DFT results

- TaRhIrAl (No. 119): r²SCAN interband ε_2 at 0.5 eV 34, interband ε_2 at 0.75 eV 24, interband ε_2 at 1 eV 24, interband ε_2 at 1.25 eV 25, interband ε_2 at 1.5 eV 22, interband ε_2 at 2 eV 19
- YZr2Zn2 (No. 63): r²SCAN interband ε_2 at 0.5 eV 47, interband ε_2 at 0.75 eV 43, interband ε_2 at 1 eV 39, interband ε_2 at 1.25 eV 27, interband ε_2 at 1.5 eV 26, interband ε_2 at 2 eV 23